First-principles data

We ran r2SCAN+rVV10 on r2SCAN geometries on one impact of a neutral 25 eV He atom on fluorinated monoclinic HfO2(-111), with 18.3 F per nm² (incident along the normal, on a line that passes 1.14 Å from F 1.0 Å above the top and 1.30 Å from Hf 0.5 Å below the top, slab at 0 K) (remark: not checked against measurements; the slab is thin for this impact; one trajectory, not a mean) and found that its lasting energy change (of the relaxed slab holding the He and whatever left it, at rest, over the untouched slab and the free projectile) is 1.76 eV.

We ran r2SCAN+rVV10 on r2SCAN geometries on one impact of a neutral 25 eV F atom on Si(100)-(2×1), with one F on each dimer atom (incident along the normal, aimed at a point 0.1 Å from the highest Si atom, on a line that passes 0.59 Å from F 1.5 Å above the top and 0.10 Å from Si at the top, slab at 0 K) (remark: not checked against measurements; one trajectory, not a mean) and found that its lasting energy change (of the relaxed slab holding the F and whatever left it, at rest, over the untouched slab and the free projectile) is -3.90 eV.